Computed values

We ran DFT (r2SCAN) on MgMnCu4Al2 [P4/mmm, No. 123] (in the unit cell of MgMnCu4Zn2) and found that its reflectance at 589 nm is 63.40 %, its refractive index at 589 nm is 2.116, its extinction coefficient at 589 nm is 3.663, its refractive index at 193 nm is 1.040 and its extinction coefficient at 193 nm is 2.037.
When TiAl3-type Pd3In [I4/mmm] (+2.4% shear strain between [100] and [001]) is calculated with DFT-PBEsol, the reflectance at 589 nm is 62.96 %, the refractive index at 589 nm is 2.428, the extinction coefficient at 589 nm is 3.803, the refractive index at 193 nm is 1.449 and the extinction coefficient at 193 nm is 1.433.
We ran DFT-PBEsol on Lu2Ni4InSi3 [P-4m2, No. 115] and found that its reflectance at 589 nm is 48.92 %, its refractive index at 589 nm is 2.599, its refractive index at 193 nm is 1.546 and its extinction coefficient at 193 nm is 2.229.
When MgHg3S2Se2 [R3m, No. 160] (+1% (0001) biaxial strain) is calculated with DFT (r2SCAN), the reflectance at 589 nm is 24.83 %, the refractive index at 589 nm is 2.850, the extinction coefficient at 589 nm is 0.585, the refractive index at 193 nm is 2.261 and the extinction coefficient at 193 nm is 1.555.